Calculated properties

Within DFT (r2SCAN), monoclinic Ga2AlAsTeS2 (space group Cm) is found to have a volume of 24.1 Å³ per atom.
Within HSEsol+SOC, Ni4Al2Si5Ge (space group P1) is found to have a density of states within about 0.4 eV of the Fermi level of 0.161 states/eV per atom.
Zn_Si in tetragonal Hf2Si (space group I4/mcm) (substituted fraction x = 1/8) was studied in r2SCAN+SOC, where its density of states within about 0.4 eV of the Fermi level equals 0.551 states/eV per atom.
Within MS1, neutral V_Zn (next to 1 S and 3 Se) in monoclinic Zn5SSe2Te2 (space group Cm) (30-atom host supercell, chemical potentials taken from the elemental phases) (remark: doubtful: it includes the strain energy of another functional's geometry) is found to have a formation energy of 2.93 eV.
Within r2SCAN+SOC, neutral V_Au (next to 2 Au, 4 In and 2 Sb) in monoclinic InAu2Sb (space group Pm) (32-atom host supercell, chemical potentials taken from the elemental phases) (remark: doubtful: it includes the strain energy of another functional's geometry) is found to have a formation energy of 0.47 eV.
monoclinic Si2Ge3C3 (space group Cm) was studied in rev-vdW-DF2, where its formation energy equals 0.40 eV per atom.
monoclinic Y6BiSe5 (space group C2/m) was studied in r2SCAN+SOC, where its density of states within about 0.4 eV of the Fermi level equals 0.437 states/eV per atom.
Neutral N_i in tetragonal Pd6AgBi (space group P4/mmm) (32-atom host supercell, chemical potentials taken from the elemental phases) was studied in DFT (PBEsol), where its formation energy equals 2.14 eV.
Within DFT (LDA), the (11-20) surface of hexagonal ScPo (space group P6_3/mmc) (t_film = 4.0 Å) is found to have a density of states within about 0.2 eV of the Fermi level of 1.269 states/eV per atom.
Within PET-OMat-S (machine-learned potential), tetragonal V8Pt (space group I4/mmm) is found to have a lowest optical phonon at the zone centre (negative if imaginary) of 123.7 cm⁻¹.
Within SG4, wurtzite AlAs (space group P6_3mc) is found to have a hole mass (harmonic mean over directions) of 0.291 m_e and a median energy of the optical transitions of 4.191 eV.
Within DFT (LDA), Nb_Pt in Pt (6.25% Nb-doped) is found to have a density of states within about 0.4 eV of the Fermi level of 1.192 states/eV per atom.